Simulation summary

| Crystal | Space group | Case | Method | Remark | Result |
|---|---|---|---|---|---|
| Ba6Pt2Au | P-31m | - | HSE06 | doubtful: it includes the strain energy of another functional's geometry | energy of formation -0.65 eV per atom |
| CuGeP2 | #122 | (110)-oriented surface, 3.7 Å film | r²SCAN+D3(BJ) | - | density of states within about 0.2 eV of the Fermi level 0.609 states/eV per atom |
| cesium gallium selenide CsGaSe2 | #15 | - | PBEsol | - | transverse speed of sound in a polycrystal 1.236 km/s; elastic Debye temperature 127.5 K |
| Zr5Sn4 intermetallic | #193 | substitutional Pb on the Sn site (8-fold site), 12.5% Pb | r2SCAN | - | density of states within about 0.4 eV of the Fermi level 0.553 states/eV per atom |
| Ir2Ni | I4/mmm | (001) surface, 5.4 Å film | r2SCAN | - | computed band gap 0.00 eV |
| AuAg4 intermetallic | #87 | - | PBEsol | - | density of states within about 0.2 eV of the Fermi level 0.261 states/eV per atom; shear modulus (Hill average) 34.29 GPa; Young's modulus (Hill average) 94.49 GPa; elastic constant C11 166.9 GPa; elastic constant C12 105.8 GPa; elastic constant C13 115.6 GPa |
| Hf3PtS4Se4 | #8 | neutral vacancy on the Se sublattice (site 3 of 4), 24-atom cell, from the pure elements | HSE06+D3(BJ) | doubtful: it includes the strain energy of another functional's geometry | defect formation energy 2.27 eV |
| SSe5Sn2Ta | #8 | sheet, 2 layers | rVV10 | - | cleavage energy 0.39 J/m² |
| Cu3Au-type Ni3Sn | - | substitutional Ag on the Ni site, 1 in 24 | rMS-RPBEl | - | density of states within about 0.4 eV of the Fermi level 0.670 states/eV per atom |
| CoPt2Ni | I4/mmm | - | LDA | - | net moment 0.78 μB per atom |
| Co2PdPtNi8 intermetallic | #12 | - | PBEsol | - | energy of mixing from CoPdNi4 and CoPtNi4 in the Cmmm structure -2.286 meV/atom; Poisson's ratio (Hill average) 0.295; longitudinal speed of sound in a polycrystal 5.873 km/s; transverse speed of sound in a polycrystal 3.168 km/s; elastic Debye temperature 470.2 K |
| SrMnSb2 | P4/nmm | (100) surface, 4.4 Å film | r2SCAN | not the ground state | density of states within about 0.2 eV of the Fermi level 0.307 states/eV per atom; spin polarisation near the Fermi level -12.25 %; largest spin moment on one atom 3.800 μB |
| NaLiO2 | Cmcm | - | r2SCAN | doubtful | hole mass (harmonic mean over directions) 1.893 m_e |
| B2CaO6Y | #148 | substitutional C on the B site, 1 in 8 | r2SCAN | - | lattice constant a 5.016 Å; lattice constant c 16.91 Å; mean distance from the doped site to its 3 nearest neighbours 1.290 Å; change in volume per atom -0.291 % |
| SrCaAg intermetallic | #12 | (110)-oriented surface, 8.1 Å film | PBEsol | - | work function 2.57 eV |
| LiFePb2O6 | C2/c | (001) surface, 8.5 Å film | r2SCAN | not the ground state | surface energy 0.65 J/m² |